thermal ALD of HfSi on Si-terminated HfSi(210) (axes b < c < a) from Hf(N(CH3)2)3Cp, then Si2Cl6, then H2, doses: 10 Pa for 2 s then 100 Pa for 10 s then 100 Pa for 10 s, with 5 s purges by a mean-field microkinetic model on rev-vdW-DF2 (worse than guessing on published processes) (remark: this model missed its lab check; the model has no sink for the precursor's carbon, so any that stays limits growth; some by-products' volatility is assumed; no growth of HfSi, with solid HfN favoured; that may be false, as this functional puts deposition too far uphill) → net Hf gain per ALD cycle at a substrate temperature of 300 °C 0.00 atoms/nm², net Si gain per ALD cycle at a substrate temperature of 300 °C 0.00 atoms/nm², net Hf gain per ALD cycle at a substrate temperature of 400 °C 0.033 atoms/nm², net Si gain per ALD cycle at a substrate temperature of 400 °C 0.025 atoms/nm²